DFT results

According to DFT-r2SCAN, orthorhombic TbNiSi₂ (Cmcm) has a heat of formation of -0.89 eV per atom.
At the DFT-r2SCAN level, Heusler Ru₂TaGa (Fm-3m) shows a heat of formation of -0.66 eV per atom.
At the r²SCAN+rVV10 level, monoclinic K₃BiO₄ (P2/c) shows a heat of formation of -1.49 eV per atom.
At the r²SCAN+rVV10 level, rhombohedral TiNF (R-3m) shows a heat of formation of -2.42 eV per atom.
According to r²SCAN+rVV10, monoclinic YCCl (C2/m) has a heat of formation of -1.54 eV per atom.
At the DFT-r2SCAN level, LaFeGe3 (I4mm) shows a heat of formation of -0.45 eV per atom.
At the r²SCAN+rVV10 level, rhombohedral AuBi (R-3m) shows a heat of formation of 0.03 eV per atom.
According to DFT-PBE, LaIr2 (Fd-3m) has a heat of formation of -0.70 eV per atom.
According to DFT-HSE06, orthorhombic ZnGe₃AsF (Imma) has a heat of formation of -0.66 eV per atom.
According to DFT-r2SCAN, orthorhombic NdCdSn (Pnma) has a heat of formation of -0.64 eV per atom.
According to DFT-r2SCAN, NbMoAs2S4 (P2/m) has a heat of formation of -0.78 eV per atom.
According to DFT-r2SCAN, monoclinic Zr₃N₄ (P2/m) has a heat of formation of -1.47 eV per atom.